With detailed balance with unit sticking on r²SCAN+rVV10//rev-vdW-DF2, we obtain for BI3 adsorbed on Cu(111) (remark: the same calculation in rev-vdW-DF2 missed its lab check on binding energies; some starts fell apart, so it may be short-lived) a lg(k_des/s⁻¹) at T = 200 °C of -9.7, a lg(k_des/s⁻¹) at T = 300 °C of -5.2 and a lg(k_des/s⁻¹) at T = 400 °C of -2.1.